NaAgCd$_{4}$Ga$_{2}$Se$_{8}$ (Pm) by r2SCAN → electron effective mass m* 0.12 m_e
In$_{3}$Al$_{2}$P$_{5}$ (Imm2) by r2SCAN+D3(BJ) → electron effective mass m* 0.35 m_e